At the r2SCAN meta-GGA level, an O vacancy (charge +1; the missing O was bonded to 3 Ga; nearest metals Ga at 1.8 Å, Ga at 2.0 Å, Ga at 2.2 Å, Zn at 2.9 Å and Ga at 2.9 Å) in amorphous indium gallium zinc oxide with an atomic ratio of In:Ga:Zn = 1:4:1 (remark: not checked against measurements; a learned potential made the glass; it may ionize in a larger cell; this form is never the stable one in HSE06) shows an rms width of the whole ESR spectrum from In, Ga and H hyperfine coupling of 81.5 mT, an RMS field spread σ_B of the whole In, Ga and H EPR hyperfine pattern about its center of gravity (largest single-nucleus contribution excluded) of 21.5 mT and a normalized participation ratio of the spin density (~170-atom cell) of 0.043.